monoclinic Ca3PdZn8 (space group No. 12) was studied in HSE, where its calculated energy band gap equals 0.00 eV.

Within HSE12, LiCrGe2O6 (space group C2/c) is found to have a calculated energy band gap of 5.42 eV.

trigonal La3N2S(11-20) surface (space group No. 164) (3.8 Å thick film) was studied in r²SCAN+SOC, where its calculated energy band gap equals 0.00 eV.

Within HSEsol, the (100) surface of SrCu2AsSb (space group P4/nmm) (8.8 Å film) is found to have a calculated energy band gap of 0.00 eV.

monoclinic FeP (space group No. 12) was studied in PBEsol+DMFT, where its calculated energy band gap equals 0.00 eV.

LuSc3Ni2Ga2 (space group I4mm) was studied in BEEF-vdW, where its calculated energy band gap equals 0.00 eV.

monoclinic K2HOBr(010) surface (space group No. 11) (8.4 Å thick film) was studied in TASK (remark: doubtful: the result may have an error that comes from the set-up or the analysis), where its calculated energy band gap equals 5.06 eV.

The (100) surface of GaAl4N2P3 (space group I-4m2) (7.2 Å film) was studied in HSE, where its calculated energy band gap equals 1.27 eV.

Within r²SCAN+D3(BJ)-ATM, tetragonal CsKPdH4(100) surface (space group No. 119) (15.2 Å thick film) is found to have a calculated energy band gap of 2.81 eV.

Within r²SCAN+SOC, monoclinic La4Pd2Sn5(110) surface (space group No. 12) (4.3 Å thick film) is found to have a calculated energy band gap of 0.00 eV.

A thin (0001)-oriented layer of Mg2CuAl (around 13 Å in thickness, indices relative to the ordered structure's axes, outermost Mg exchanged for Ca) was studied in HISS, where its calculated energy band gap equals 0.00 eV.

Within HISS, rhombohedral In3Se(10-10) surface (space group No. 166) (6.8 Å thick film) is found to have a calculated energy band gap of 0.00 eV.

Nb8Ni (space group I4/mmm) was studied in HSEsol, where its calculated energy band gap equals 0.00 eV.

Within N12-SX, a thin (100)-oriented layer of BaCuSF (~8 Å thick, outermost F replaced by Br) is found to have a calculated energy band gap of 2.60 eV.

A (10-10) film of Ag5Al (about 9 Å thick ({11-20} on the underlying hexagonal axes)) was studied in HSE03, where its calculated energy band gap equals 0.00 eV.

Within r²SCAN+SOC, monoclinic ordered Zn0.5Hg0.5Se (space group No. 8) is found to have a calculated energy band gap of 0.34 eV.